At the r2SCAN+rVV10 level, monoclinic Br4 In1 K1 Tl2 [P2/m, no. 10] shows a mean electron mass of 0.35 electron masses.
According to r2SCAN+rVV10, orthorhombic Gd1 O4 Rb5 [Pmmn, no. 59] has a mean electron mass of 0.47 electron masses.
According to r2SCAN, Ba2Cu2NpS5 [C2/m] has a mean electron mass of 7.80 electron masses.
At the r2SCAN+U level, triclinic O12 Sb4 V1 [P1, no. 1] shows a mean electron mass of 2.80 electron masses.
According to r2SCAN+rVV10, orthorhombic La3 S6 Sb1 [Cmc2_1, no. 36] has a mean electron mass of 1.30 electron masses.
At the r2SCAN+U level, SrCrVO5 [C2/c] shows a mean electron mass of 2.00 electron masses.
At the r2SCAN+rVV10 level, orthorhombic C7H3NO4Zn [Pna2_1, no. 33] shows a mean electron mass of 6.10 electron masses.
At the r2SCAN+rVV10 level, triclinic C12H24Cl2CuMn2N4O8 [P-1, no. 2] shows a mean electron mass of 28.00 electron masses.
At the r2SCAN+rVV10 level, C5H16NO5P [P-1] shows a mean electron mass of 0.95 electron masses.
At the r2SCAN+U level, monoclinic Co1 O6 Ru1 Sr3 [C2/c, no. 15] shows a mean electron mass of 6.50 electron masses.
According to r2SCAN+rVV10, orthorhombic Al1 O1 S1 Tl1 [Pca2_1, no. 29] has a mean electron mass of 0.62 electron masses.
At the r2SCAN level, Y4Zr3O12 [P1] shows a mean electron mass of 2.50 electron masses.
At the r2SCAN+rVV10 level, Ag2HgGeSe2S2 [Fmm2] shows a mean electron mass of 0.07 electron masses.
At the r2SCAN+rVV10 level, tetragonal Al2 Sb1 Te4 [P4/nnc, no. 126] shows a mean electron mass of 1.00 electron masses.
According to r2SCAN+rVV10, monoclinic At4 Na1 Sc1 [P2/m, no. 10] has a mean electron mass of 1.20 electron masses.
At the r2SCAN+U level, monoclinic Mg1 Mn1 O6 V2 [Cm, no. 8] shows a mean electron mass of 22.00 electron masses.
At the r2SCAN level, Li4Y3BiSe8 [R-3m] shows a mean electron mass of 0.62 electron masses.
At the r2SCAN+U level, cavoite (CaV3O7) shows a mean electron mass of 13.00 electron masses.
At the r2SCAN level, Na3Cd2Cl7 [Cmc21] shows a mean electron mass of 0.51 electron masses.
At the r2SCAN level, CsCaP3O9 [Pnma] shows a mean electron mass of 0.56 electron masses.
According to r2SCAN+rVV10, cubic Au1 Ba1 Sb1 Sr1 [F-43m, no. 216] has a mean electron mass of 0.18 electron masses.
At the r2SCAN level, rhombohedral F6 Li1 P1 [R-3, no. 148] shows a mean electron mass of 0.79 electron masses.
At the r2SCAN+rVV10 level, monoclinic C15H8F5NO3 [P2_1, no. 4] shows a mean electron mass of 9.80 electron masses.
At the r2SCAN+rVV10 level, cubic Cl6 Cs2 Hg1 Si1 [Fm-3m, no. 225] shows a mean electron mass of 0.46 electron masses.
At the r2SCAN+U level, cubic F6 K2 Mn1 V1 [Fm-3m, no. 225] shows a mean electron mass of 0.54 electron masses.
According to r2SCAN, rhombohedral Cr3 Mg2 S8 V1 [R-3m, no. 166] has a mean electron mass of 2.10 electron masses.
At the r2SCAN+rVV10 level, triclinic C10H8N2O4Zn [P-1, no. 2] shows a mean electron mass of 6.10 electron masses.
According to r2SCAN, Ag6V2O5(AsO4)2 [C2/c] has a mean electron mass of 3.20 electron masses.
According to r2SCAN+U, orthorhombic Fe2 K3 O4 [Fdd2, no. 43] has a mean electron mass of 1.10 electron masses.
According to r2SCAN+rVV10, trigonal Co1 Ta1 Te2 [P3m1, no. 156] has a mean electron mass of 0.93 electron masses.
According to r2SCAN+rVV10, K2TiSb2Se6 [C2/m] has a mean electron mass of 2.80 electron masses.
According to r2SCAN+rVV10, C14H14N2O [P-1] has a mean electron mass of 7.20 electron masses.